Calculated properties

Within r2SCAN with spin–orbit coupling, electrons in Ca$_{2}$ZnGe$_{2}$O$_{7}$ (P-42$_{1}$m, #113) is found to have a thermoelectric power (TEP) at 300 K with doping of 1e+18 per cubic centimetre of -382 μV K⁻¹, a thermoelectric power (TEP) at 300 K with doping of 1e+19 per cubic centimetre of -193 μV K⁻¹ and a thermoelectric power (TEP) at 300 K with doping of 1e+20 per cubic centimetre of -58 μV K⁻¹.

Within r2SCAN with spin–orbit coupling, holes in Ag2Mg2TeO6 (C2/m) is found to have a thermoelectric power (TEP) at 300 K with doping of 1e+18 per cubic centimetre of 606 μV K⁻¹, a thermoelectric power (TEP) at 300 K with doping of 1e+19 per cubic centimetre of 408 μV K⁻¹, a thermoelectric power (TEP) at 300 K with doping of 1e+20 per cubic centimetre of 216 μV K⁻¹ and a thermoelectric power (TEP) at 300 K with doping of 1e+21 per cubic centimetre of 67 μV K⁻¹.

Within HSE06 with spin–orbit coupling, holes in YAlS$_{3}$ (Pnma, #62) is found to have a thermoelectric power (TEP) at 300 K with doping of 1e+18 per cubic centimetre of 481 μV K⁻¹, a thermoelectric power (TEP) at 300 K with doping of 1e+19 per cubic centimetre of 289 μV K⁻¹, a thermoelectric power (TEP) at 300 K with doping of 1e+20 per cubic centimetre of 134 μV K⁻¹ and a thermoelectric power (TEP) at 300 K with doping of 1e+21 per cubic centimetre of 48 μV K⁻¹.

Within r2SCAN with spin–orbit coupling, electrons in Hf2TiO6 (P42/mnm) is found to have a thermoelectric power (TEP) at 300 K with doping of 1e+18 per cubic centimetre of -805 μV K⁻¹, a thermoelectric power (TEP) at 300 K with doping of 1e+19 per cubic centimetre of -607 μV K⁻¹, a thermoelectric power (TEP) at 300 K with doping of 1e+20 per cubic centimetre of -409 μV K⁻¹ and a thermoelectric power (TEP) at 300 K with doping of 1e+21 per cubic centimetre of -215 μV K⁻¹.

Holes in LaZr$_{3}$F$_{15}$ (R3m, #160) was studied in HSE06 with spin–orbit coupling (remark: The holes are so heavy that they may hop rather than move in bands, which the calculation assumes), where its thermoelectric power (TEP) at 300 K with doping of 1e+18 per cubic centimetre equals 757 μV K⁻¹, its thermoelectric power (TEP) at 300 K with doping of 1e+19 per cubic centimetre equals 559 μV K⁻¹, its thermoelectric power (TEP) at 300 K with doping of 1e+20 per cubic centimetre equals 360 μV K⁻¹ and its thermoelectric power (TEP) at 300 K with doping of 1e+21 per cubic centimetre equals 158 μV K⁻¹.

Within r2SCAN with spin–orbit coupling, electrons in Na$_{2}$UW$_{2}$O$_{10}$ (P-1, #2) (remark: The electrons are so heavy that they may hop rather than move in bands, which the calculation assumes) is found to have a thermoelectric power (TEP) at 300 K with doping of 1e+18 per cubic centimetre of -746 μV K⁻¹, a thermoelectric power (TEP) at 300 K with doping of 1e+19 per cubic centimetre of -547 μV K⁻¹, a thermoelectric power (TEP) at 300 K with doping of 1e+20 per cubic centimetre of -347 μV K⁻¹ and a thermoelectric power (TEP) at 300 K with doping of 1e+21 per cubic centimetre of -136 μV K⁻¹.

Electrons in LuBiO$_{4}$ (C2/c, #15) was studied in r2SCAN with spin–orbit coupling (remark: The undoped crystal's own electrons and holes change the coefficient by 10 μV/K or more up to 10¹⁸ per cm³ at 900 K, and the second set's often at heavier doping and lower temperature too. Those values hang on the gap, and on giving electrons and holes the same relaxation time. r2SCAN usually makes a gap too narrow. HSE06 gives these bands a gap of 2.07 eV), where its thermoelectric power (TEP) at 300 K with doping of 1e+18 per cubic centimetre equals -343 μV K⁻¹, its thermoelectric power (TEP) at 300 K with doping of 1e+19 per cubic centimetre equals -160 μV K⁻¹ and its thermoelectric power (TEP) at 300 K with doping of 1e+20 per cubic centimetre equals -47 μV K⁻¹.

Within HSE06 with spin–orbit coupling, electrons in Sr3WN4 (Pmn21) is found to have a thermoelectric power (TEP) at 300 K with doping of 1e+18 per cubic centimetre of -506 μV K⁻¹, a thermoelectric power (TEP) at 300 K with doping of 1e+19 per cubic centimetre of -309 μV K⁻¹, a thermoelectric power (TEP) at 300 K with doping of 1e+20 per cubic centimetre of -129 μV K⁻¹ and a thermoelectric power (TEP) at 300 K with doping of 1e+21 per cubic centimetre of -27 μV K⁻¹.

Within HSE06 with spin–orbit coupling, holes in Ba2GaGeN (P21/m) is found to have a thermoelectric power (TEP) at 300 K with doping of 1e+18 per cubic centimetre of 487 μV K⁻¹, a thermoelectric power (TEP) at 300 K with doping of 1e+19 per cubic centimetre of 291 μV K⁻¹, a thermoelectric power (TEP) at 300 K with doping of 1e+20 per cubic centimetre of 108 μV K⁻¹ and a thermoelectric power (TEP) at 300 K with doping of 1e+21 per cubic centimetre of 27 μV K⁻¹.

Holes in rubidium carbonate (P2$_{1}$/c, #14) was studied in HSE06 with spin–orbit coupling (remark: The holes are so heavy that they may hop rather than move in bands, which the calculation assumes), where its thermoelectric power (TEP) at 300 K with doping of 1e+18 per cubic centimetre equals 779 μV K⁻¹, its thermoelectric power (TEP) at 300 K with doping of 1e+19 per cubic centimetre equals 580 μV K⁻¹, its thermoelectric power (TEP) at 300 K with doping of 1e+20 per cubic centimetre equals 382 μV K⁻¹ and its thermoelectric power (TEP) at 300 K with doping of 1e+21 per cubic centimetre equals 182 μV K⁻¹.

Electrons in barium samarium niobate (Fm-3m, #225) was studied in DFT-HSE06, where its thermoelectric power (TEP) at 300 K with doping of 1e+18 per cubic centimetre equals -661 μV K⁻¹, its thermoelectric power (TEP) at 300 K with doping of 1e+19 per cubic centimetre equals -462 μV K⁻¹, its thermoelectric power (TEP) at 300 K with doping of 1e+20 per cubic centimetre equals -266 μV K⁻¹ and its thermoelectric power (TEP) at 300 K with doping of 1e+21 per cubic centimetre equals -84 μV K⁻¹.

Within r2SCAN with spin–orbit coupling, holes in SrLa$_{2}$O$_{4}$ (Fd-3m, #227) (remark: The holes are so heavy that they may hop rather than move in bands, which the calculation assumes) is found to have a thermoelectric power (TEP) at 300 K with doping of 1e+18 per cubic centimetre of 790 μV K⁻¹, a thermoelectric power (TEP) at 300 K with doping of 1e+19 per cubic centimetre of 592 μV K⁻¹, a thermoelectric power (TEP) at 300 K with doping of 1e+20 per cubic centimetre of 395 μV K⁻¹ and a thermoelectric power (TEP) at 300 K with doping of 1e+21 per cubic centimetre of 204 μV K⁻¹.